First-principles data

1. monoclinic ZrO2 [P21/c], Sr on Zr's site, net spin 1 μB at charge +1 and 0 μB at charge 0: DD-r²SCAN (remark: the same atoms are lower as another defect; such values missed their lab check) accepting-mode phonon energy ħΩ for charge state +1, along the +1/0 configuration coordinate 31 meV, relaxation energy in charge state 0, from the equilibrium geometry of charge state +1 1.49 eV, Huang–Rhys factor for lattice relaxation after the charge-state change +1 → 0, evaluated in charge state 0 40, accepting-mode phonon energy ħΩ for charge state 0, along the +1/0 configuration coordinate 33 meV, emission linewidth at 0 K for electron capture by the +1 charge state 0.59 eV